When the gas-phase dissociative electron attachment e⁻ + MnO3 → MnO2⁻ + O is calculated with ωB97M-V//ωB97X-D3(BJ) (remark: not checked against measurements; unsure, as CCSD(T) disagrees; the double hybrid and the other functionals disagree), the 0 K thermochemical threshold energy is 0.94 eV. We ran B2GP-PLYP-D3(BJ)//ωB97X-D3(BJ) on the gas-phase dissociative electron attachment e⁻ + Nb(NtBu)F3 → NbF3 + NtBu⁻ (remark: not checked against measurements; a ground state's spin is unsure) and found that its 0 K thermochemical threshold energy is 5.77 eV. When the gas-phase reaction e + LaHCl2 → LaHCl + Cl⁺ + 2e is calculated with ωB97M-V//ωB97X-D3(BJ) (remark: not checked against measurements), the 0 K thermochemical threshold energy is 18.40 eV. We ran ωB97M-V//ωB97X-D3(BJ) on the gas-phase electron–TaFCl collision process yielding the TaCl⁺ fragment ion, a neutral F atom and 2 free electrons (remark: not checked against measurements; a ground state's spin is unsure) and found that its 0 K thermochemical threshold energy is 14.06 eV. We ran ωB97M-V//ωB97X-D3(BJ) on the gas-phase dissociative electron attachment e⁻ + Ta(OEt) → Ta⁻ + OEt (remark: not checked against measurements; an atom's spin-orbit lowering may be too small; a structure keeps a stray imaginary mode) and found that its 0 K thermochemical threshold energy is 4.43 eV. When electron-impact ion-pair formation from gas-phase ScFCl2 giving ScFCl⁺ and Cl⁻ is calculated with r2SCAN-D4//ωB97X-D3(BJ) (remark: not checked against measurements), the 0 K thermochemical threshold energy is 8.65 eV. We ran CCSD(T)//ωB97X-D3(BJ) on the gas-phase dissociative electron attachment e⁻ + YCp → Y + Cp⁻ (remark: not checked against measurements; a ground state's spin is unsure; an atom's spin-orbit lowering may be too small) and found that its 0 K thermochemical threshold energy is 2.45 eV. We ran B2GP-PLYP-D3(BJ)//ωB97X-D3(BJ) on the gas-phase dissociative ionization e⁻ + HfCpBr2 → HfBr2 + Cp⁺ + 2 e⁻ (remark: not checked against measurements) and found that its 0 K thermochemical threshold energy is 13.02 eV. We ran PBE0-D3(BJ)//ωB97X-D3(BJ) on the polar dissociation of an isolated TiF2(NH2) molecule to TiF2⁺ and NH2⁻ by electron impact (remark: not checked against measurements) and found that its 0 K thermochemical threshold energy is 11.38 eV. We ran PBE0-D3(BJ)//ωB97X-D3(BJ) on the gas-phase dissociative electron attachment e⁻ + SiF2(OEt) → SiF2⁻ + OEt (remark: not checked against measurements; a structure keeps a stray imaginary mode) and found that its 0 K thermochemical threshold energy is 2.37 eV. When the gas-phase dissociative electron attachment e⁻ + HfF2 → HfF + F⁻ is calculated with r2SCAN-D4//ωB97X-D3(BJ) (remark: not checked against measurements; the spin-orbit correction may lower a closed shell slightly too much), the 0 K thermochemical threshold energy is 3.57 eV. We ran PBE0-D3(BJ)//ωB97X-D3(BJ) on the gas-phase dissociative ionization e⁻ + InMe(NMe2) → InMe⁺ + NMe2 + 2 e⁻ (remark: not checked against measurements) and found that its 0 K thermochemical threshold energy is 8.31 eV. We ran B2GP-PLYP-D3(BJ)//ωB97X-D3(BJ) on the gas-phase dissociative ionization e⁻ + Ru(CO)3(PH3) → Ru(CO)3⁺ + PH3 + 2 e⁻ (remark: not checked against measurements) and found that its 0 K thermochemical threshold energy is 9.57 eV. We ran PBE0-D3(BJ)//ωB97X-D3(BJ) on the gas-phase dissociative electron attachment e⁻ + TaCl4(NEt2) → TaCl3(NEt2) + Cl⁻ (remark: not checked against measurements) and found that its 0 K thermochemical threshold energy is 0.25 eV. We ran B2GP-PLYP-D3(BJ)//ωB97X-D3(BJ) on dissociative electron attachment to gas-phase ReOF2 yielding F⁻ and ReOF (remark: not checked against measurements) and found that its 0 K thermochemical threshold energy is 2.14 eV. When the gas-phase dissociative electron attachment e⁻ + MnF3 → MnF2 + F⁻ is calculated with CCSD(T)//ωB97X-D3(BJ) (remark: not checked against measurements), the 0 K thermochemical threshold energy is -0.29 eV. We ran CCSD(T)//ωB97X-D3(BJ) on the gas-phase ion-pair formation e⁻ + SiCpF2 → SiF2⁻ + Cp⁺ + e⁻ (remark: not checked against measurements) and found that its 0 K thermochemical threshold energy is 9.16 eV. We ran PBE0-D3(BJ)//ωB97X-D3(BJ) on the gas-phase ion-pair formation e⁻ + MgH(NEtMe) → Mg(NEtMe)⁺ (rearranged) + H⁻ + e⁻ (remark: not checked against measurements) and found that its 0 K thermochemical threshold energy is 8.92 eV. We ran r2SCAN-D4//ωB97X-D3(BJ) on the gas-phase reaction e + ZnH(OH) → Zn(OH) + H⁺ + 2e (remark: not checked against measurements) and found that its 0 K thermochemical threshold energy is 17.01 eV. When the gas-phase dissociative electron attachment e⁻ + GeCl4(py) → GeCl3(py)⁻ (as loosely held pieces) + Cl (py: pyridine) is calculated with PBE0-D3(BJ)//ωB97X-D3(BJ) (remark: not checked against measurements), the 0 K thermochemical threshold energy is -0.22 eV. When gas-phase ion-pair production with cation rearrangement (e⁻ + SiH2(NiPr2) → SiH2⁻ + NiPr2⁺ + e⁻) is calculated with r2SCAN-D4//ωB97X-D3(BJ) (remark: not checked against measurements), the 0 K thermochemical threshold energy is 6.90 eV. We ran PBE0-D3(BJ)//ωB97X-D3(BJ) on the gas-phase dissociative ionization e⁻ + SiF(NH2)3 → SiF(NH2)2 + NH2⁺ + 2 e⁻ (remark: not checked against measurements) and found that its 0 K thermochemical threshold energy is 15.79 eV. When electron-impact ion-pair formation from gas-phase SnFCl giving SnF⁺ and Cl⁻ is calculated with B2GP-PLYP-D3(BJ)//ωB97X-D3(BJ) (remark: not checked against measurements), the 0 K thermochemical threshold energy is 7.72 eV. We ran CCSD(T)//ωB97X-D3(BJ) on the reaction GeF2(NH2)(g) + e⁻ → GeF2⁻(g) + NH2(g) (remark: not checked against measurements) and found that its 0 K thermochemical threshold energy is 0.64 eV.